DFT results

## BONH2 (P1)
an optimally tuned hybrid results
calculated band gap: 7.19 eV